O4 Si1 Ti1 (No. 82) by GGA-PBEsol (remark: without LO-TO splitting) → highest-frequency Γ mode without LO–TO splitting 1073 1/cm
In1 K1 Se4 Ta1 Tl1 (No. 23) by WC → energy of mixing ΔE_mix (reference states: KTl₂TaSe₄ and KIn₂TaSe₄, both in space group I4̄2m) -1.355 meV/atom
In1 Lu1 Mg2 Y2 (No. 164), +1.5% (0001) biaxial strain by HSE → mean atomic volume 27.2 Å³ per atom
BaLa2HfO6 (R3) by LDA (remark: doubtful: it includes the strain energy of another functional's geometry) → ΔEf -3.57 eV atom⁻¹